Simulation summary

r2SCAN predicts that YTaRu2 (space group Fm-3m, No. 225) has a bulk modulus B_0 of 190 GPa.
r2SCAN predicts that ZrNbFe4 (space group F-43m, No. 216) has a net spin moment of 1.26 μB per atom.
r²SCAN+U predicts that Ba3Mn2O8 (space group R-3m, No. 166) has a phonon mean free path at 50% cumulative lattice thermal conductivity at 300 K (BTE, r2SCAN+U) of 2.4 nm and a r2SCAN+U BTE 4ph share of heat-carrying phonon scattering at T = 300 K of 34.8 %.
r2SCAN gives GeSe2 (space group I-42d, No. 122) a calculated density of 4.52 g/cm³, a formation energy with respect to competing phases of 5 meV atom⁻¹ and a cohesive energy E_c of 3.29 eV per atom. Experimentally, GeSe2 (amorphous) has a density of 4.22 g/cm³. Experimentally, GeSe2 (phase not stated) has a cohesive energy of 3.14 eV per atom (heats of formation).
r2SCAN predicts that KSrNb2O6F (space group Immm, No. 71) has a bulk modulus B_0 of 77 GPa.
r²SCAN+rVV10 predicts that HgGeS(010) surface (space group Pmmn, No. 59) (remark: perhaps lowered by a distortion) has a surface energy of 0.29 J m⁻².
optB86b-vdW gives Y4Sb3 (space group R-3m, No. 166) (spin-unpolarized) a heat of formation of -0.95 eV per atom.
PBE0 predicts that SrSc2O4 (space group Cmcm, No. 63) has a heat of formation of -3.47 eV per atom.
r²SCAN+rVV10 gives the (001) surface of PbTe3 (space group P21/m) a surface energy of 0.24 J m⁻².
r2SCAN gives K2Hg3F8 (space group C2/m, No. 12) a net spin moment of 0.00 μB per atom.
PBEsol+DMFT at 600 K with no U on the anions predicts that Na2CoGeO4 (space group Pmn21, No. 31) has a R(633 nm) from DMFT of 9 %.
r2SCAN predicts that Tb2Fe5Co12 (space group R-3m, No. 166) (remark: 4f moments left out) has a net spin moment of 1.73 μB per atom.
HSE06 with spin-orbit coupling where it matters, at 300 K gives Cu2MgGeTe4 (space group I-42m, No. 121) (carriers: holes) a hole density-of-states effective mass (HSE06) of 0.58 m_0.
r²SCAN+U gives clinopyroxene SrCoGe2O6 a bulk modulus B_0 of 109 GPa.
r2SCAN predicts that triclinic Sr2V2O7 has a high-frequency dielectric constant of 3.42, a frequency of the softest optical mode at the Brillouin-zone center of 46 cm^-1 and a maximum zone-center phonon frequency with LO-TO splitting of 970 cm^-1.
r2SCAN predicts that BiSbO5 (space group P212121) has a V/N of 15.3 Å^3/atom.